Relaxed structures from a DFT study of the etch step (*Si)SiCl3 + Cl(g) → *Si• + SiCl4(g) (Cl• breaking the last Si-Si back bond; once the site has reacted with 2 Cl2) on Si0.5Ge0.5(100)-(2×1), with one Cl on each dimer atom

They can include metastable forms and reference structures, such as a clean host or a free molecule. Learned potentials proposed many of the starting structures, and made any amorphous part.

A slab (Cl13Ge28H16Si28, net moment 1 μB), relaxed in r2SCAN+rVV10 with the first 32 atoms held:
85
Lattice="11.0667 0 0 0 11.0667 0 0 0 27.5" pbc="T T F"
H 3.6 0.84 6.01
H 9.13 0.84 6.01
H 4.7 1.92 6.01
H 10.25 1.96 6.03
H 0.81 3.58 6.04
H 6.37 3.6 6.01
H 1.93 4.69 6.02
H 7.49 4.72 6.04
H 9.12 6.34 6.04
H 3.59 6.37 6
H 4.72 7.49 6.03
H 10.25 7.49 6.04
H 0.82 9.11 6.04
H 6.35 9.12 6.04
H 1.93 10.23 6.01
H 7.46 10.23 6.01
Ge 2.77 0 6.95
Ge 8.3 0 6.95
Si 0 2.77 6.95
Ge 5.53 2.77 6.95
Ge 2.77 5.53 6.95
Si 8.3 5.53 6.95
Si 0 8.3 6.95
Si 5.53 8.3 6.95
Si 1.38 1.38 8.34
Ge 6.92 1.38 8.34
Si 4.15 4.15 8.34
Ge 9.68 4.15 8.34
Si 1.38 6.92 8.34
Si 6.92 6.92 8.34
Ge 4.15 9.68 8.34
Ge 9.68 9.68 8.34
Si 2.741 2.793 9.646
Ge 5.538 5.523 9.71
Si 0.011 5.591 9.687
Si 8.282 8.306 9.687
Si 5.55 11.039 9.739
Ge 11.059 0.025 9.763
Ge 8.345 2.702 9.784
Ge 2.731 8.283 9.751
Ge 4.065 1.345 11.023
Si 6.923 4.112 11.027
Si 1.403 4.217 10.977
Ge 9.658 6.965 11.085
Si 1.336 9.663 11.104
Si 9.719 1.35 11.245
Ge 4.18 6.94 11.189
Ge 6.994 9.681 11.169
Si 0.075 2.882 12.328
Si 8.23 5.515 12.331
Ge 5.553 2.705 12.36
Si 2.678 11 12.426
Ge 2.747 5.489 12.539
Si 5.614 8.302 12.564
Ge 11.034 8.395 12.599
Ge 8.407 10.987 12.782
Si 1.464 1.566 13.665
Ge 9.673 4.199 13.706
Si 6.884 6.737 13.83
Si 4.208 9.768 13.752
Ge 4.247 4.095 13.858
Ge 1.298 6.874 13.947
Ge 6.832 1.361 13.974
Si 9.715 9.548 14.327
Cl 10.913 1.362 14.987
Ge 3.279 2.243 15.042
Ge 7.835 3.292 15.037
Si 4.943 0.464 15.143
Si 6.04 4.946 15.125
Si 10.566 5.864 15.138
Ge 8.73 7.488 15.106
Ge 2.812 8.404 15.084
Cl 1.868 10.132 16.054
Cl 3.865 7.464 16.689
Si 10.098 10.129 16.684
Cl 8.089 10.55 16.84
Cl 2.576 2.65 17.033
Cl 0.044 5.137 16.959
Cl 7.658 7.278 17.031
Cl 8.42 2.92 17.077
Cl 5.514 4.808 17.1
Cl 5.065 11.05 17.122
Cl 10.627 8.371 17.603
Cl 10.875 0.452 17.971
Cl 7.255 8.373 19.448

A slab (Cl9Ge28H16Si27), relaxed in r2SCAN+rVV10 with the first 32 atoms held:
80
Lattice="11.0667 0 0 0 11.0667 0 0 0 27.5" pbc="T T F"
H 3.6 0.84 6.01
H 9.13 0.84 6.01
H 4.7 1.92 6.01
H 10.25 1.96 6.03
H 0.81 3.58 6.04
H 6.37 3.6 6.01
H 1.93 4.69 6.02
H 7.49 4.72 6.04
H 9.12 6.34 6.04
H 3.59 6.37 6
H 4.72 7.49 6.03
H 10.25 7.49 6.04
H 0.82 9.11 6.04
H 6.35 9.12 6.04
H 1.93 10.23 6.01
H 7.46 10.23 6.01
Ge 2.77 0 6.95
Ge 8.3 0 6.95
Si 0 2.77 6.95
Ge 5.53 2.77 6.95
Ge 2.77 5.53 6.95
Si 8.3 5.53 6.95
Si 0 8.3 6.95
Si 5.53 8.3 6.95
Si 1.38 1.38 8.34
Ge 6.92 1.38 8.34
Si 4.15 4.15 8.34
Ge 9.68 4.15 8.34
Si 1.38 6.92 8.34
Si 6.92 6.92 8.34
Ge 4.15 9.68 8.34
Ge 9.68 9.68 8.34
Si 2.727 2.801 9.664
Si 0.043 5.536 9.71
Ge 5.539 5.531 9.723
Ge 2.753 8.274 9.747
Si 8.276 8.285 9.677
Si 5.53 11.048 9.696
Ge 11.063 0.041 9.754
Ge 8.329 2.743 9.787
Ge 4.111 1.386 10.995
Ge 9.678 6.935 11.045
Si 1.384 4.139 11.103
Si 6.939 4.165 11.075
Ge 6.865 9.614 11.087
Si 1.403 9.713 11.061
Si 9.713 1.389 11.216
Ge 4.155 6.903 11.225
Ge 5.514 2.792 12.386
Si 8.288 5.541 12.393
Ge 0.009 8.401 12.448
Si 2.753 11.057 12.392
Si 0.07 2.773 12.529
Ge 8.249 11.02 12.505
Ge 2.734 5.471 12.63
Si 5.561 8.267 12.626
Si 1.504 1.383 13.774
Ge 9.702 4.218 13.826
Si 4.157 9.781 13.797
Ge 6.82 1.37 13.869
Si 6.949 6.777 13.903
Ge 1.269 6.953 13.941
Si 9.576 9.611 13.867
Ge 4.24 4.094 14.024
Si 5.03 0.429 15.136
Ge 7.875 3.196 15.051
Ge 8.77 7.735 15.12
Ge 3.276 2.148 15.154
Si 6.167 4.947 15.201
Si 10.531 6.019 15.177
Ge 2.737 8.453 15.173
Cl 10.368 11.004 15.197
Cl 4.056 7.176 16.316
Cl 1.842 9.651 16.729
Cl 8.521 2.589 17.026
Cl 5.538 10.925 17.031
Cl 11.019 5.534 17.1
Cl 8.25 8.321 17.131
Cl 2.683 2.632 17.175
Cl 6.092 5.118 17.247

A slab (Cl9Ge28H16Si27, net moment 1 μB), relaxed in r2SCAN+rVV10 with the first 32 atoms held:
80
Lattice="11.0667 0 0 0 11.0667 0 0 0 27.5" pbc="T T F"
H 3.6 0.84 6.01
H 9.13 0.84 6.01
H 4.7 1.92 6.01
H 10.25 1.96 6.03
H 0.81 3.58 6.04
H 6.37 3.6 6.01
H 1.93 4.69 6.02
H 7.49 4.72 6.04
H 9.12 6.34 6.04
H 3.59 6.37 6
H 4.72 7.49 6.03
H 10.25 7.49 6.04
H 0.82 9.11 6.04
H 6.35 9.12 6.04
H 1.93 10.23 6.01
H 7.46 10.23 6.01
Ge 2.77 0 6.95
Ge 8.3 0 6.95
Si 0 2.77 6.95
Ge 5.53 2.77 6.95
Ge 2.77 5.53 6.95
Si 8.3 5.53 6.95
Si 0 8.3 6.95
Si 5.53 8.3 6.95
Si 1.38 1.38 8.34
Ge 6.92 1.38 8.34
Si 4.15 4.15 8.34
Ge 9.68 4.15 8.34
Si 1.38 6.92 8.34
Si 6.92 6.92 8.34
Ge 4.15 9.68 8.34
Ge 9.68 9.68 8.34
Si 2.727 2.801 9.664
Si 0.04 5.543 9.718
Ge 5.54 5.53 9.722
Ge 2.752 8.271 9.745
Si 8.278 8.285 9.678
Si 5.532 11.048 9.695
Ge 11.064 0.04 9.753
Ge 8.329 2.741 9.786
Ge 4.118 1.388 10.993
Si 1.379 4.136 11.103
Si 6.939 4.165 11.074
Ge 9.681 6.95 11.061
Ge 6.869 9.615 11.086
Si 1.405 9.711 11.057
Si 9.709 1.385 11.214
Ge 4.154 6.9 11.223
Ge 5.516 2.793 12.389
Si 8.29 5.538 12.393
Si 2.766 11.049 12.376
Si 0.065 2.765 12.525
Ge 0.013 8.428 12.47
Ge 8.252 11.016 12.508
Ge 2.732 5.467 12.628
Si 5.566 8.262 12.618
Si 1.498 1.359 13.756
Ge 9.701 4.211 13.826
Si 4.166 9.777 13.786
Ge 6.821 1.368 13.87
Si 6.937 6.763 13.899
Ge 1.27 6.951 13.937
Si 9.564 9.624 13.905
Ge 4.228 4.085 14.027
Si 5.027 0.428 15.131
Ge 3.263 2.141 15.146
Ge 7.866 3.199 15.054
Ge 8.756 7.717 15.113
Si 6.148 4.942 15.198
Si 10.53 6.015 15.171
Ge 2.738 8.455 15.159
Cl 10.164 10.995 15.342
Cl 4.04 7.204 16.347
Cl 1.807 9.701 16.653
Cl 8.5 2.621 17.041
Cl 5.529 10.921 17.026
Cl 11.023 5.534 17.094
Cl 8.239 8.292 17.128
Cl 2.656 2.596 17.17
Cl 6.068 5.122 17.243

A slab (Cl9Ge28H16Si27, net moment 1 μB), relaxed in r2SCAN+rVV10 with the first 32 atoms held:
80
Lattice="11.0667 0 0 0 11.0667 0 0 0 27.5" pbc="T T F"
H 3.6 0.84 6.01
H 9.13 0.84 6.01
H 4.7 1.92 6.01
H 10.25 1.96 6.03
H 0.81 3.58 6.04
H 6.37 3.6 6.01
H 1.93 4.69 6.02
H 7.49 4.72 6.04
H 9.12 6.34 6.04
H 3.59 6.37 6
H 4.72 7.49 6.03
H 10.25 7.49 6.04
H 0.82 9.11 6.04
H 6.35 9.12 6.04
H 1.93 10.23 6.01
H 7.46 10.23 6.01
Ge 2.77 0 6.95
Ge 8.3 0 6.95
Si 0 2.77 6.95
Ge 5.53 2.77 6.95
Ge 2.77 5.53 6.95
Si 8.3 5.53 6.95
Si 0 8.3 6.95
Si 5.53 8.3 6.95
Si 1.38 1.38 8.34
Ge 6.92 1.38 8.34
Si 4.15 4.15 8.34
Ge 9.68 4.15 8.34
Si 1.38 6.92 8.34
Si 6.92 6.92 8.34
Ge 4.15 9.68 8.34
Ge 9.68 9.68 8.34
Si 2.736 2.79 9.657
Si 0.042 5.535 9.683
Ge 5.542 5.531 9.721
Ge 2.759 8.277 9.745
Si 8.264 8.296 9.682
Si 5.518 11.053 9.733
Ge 11.065 0.041 9.754
Ge 8.332 2.741 9.787
Si 1.41 4.166 11.048
Ge 9.659 6.899 11.004
Ge 4.063 1.372 11.054
Si 6.934 4.158 11.073
Ge 6.9 9.649 11.138
Si 1.383 9.69 11.058
Si 9.729 1.4 11.217
Ge 4.181 6.925 11.221
Ge 5.535 2.767 12.39
Si 8.269 5.549 12.391
Ge 11.063 8.33 12.395
Si 0.078 2.851 12.456
Si 2.668 11.028 12.458
Ge 2.772 5.459 12.588
Si 5.564 8.297 12.649
Ge 8.346 11.02 12.585
Si 1.448 1.503 13.815
Ge 9.699 4.23 13.807
Si 4.122 9.782 13.837
Ge 6.846 1.36 13.889
Si 6.975 6.82 13.918
Ge 1.284 6.896 13.877
Si 9.721 9.572 13.879
Ge 4.295 4.127 13.998
Si 5.027 0.446 15.142
Ge 3.326 2.221 15.136
Ge 7.877 3.213 15.051
Ge 8.83 7.754 15.122
Cl 0.002 0.969 15.219
Si 6.19 4.987 15.197
Si 10.557 6.008 15.157
Ge 2.686 8.398 15.152
Cl 3.987 7.193 16.384
Cl 1.497 9.464 16.602
Cl 8.479 2.608 17.041
Cl 0.002 5.489 17.066
Cl 8.286 8.305 17.141
Cl 5.471 10.942 17.053
Cl 2.701 2.645 17.156
Cl 6.076 5.142 17.241
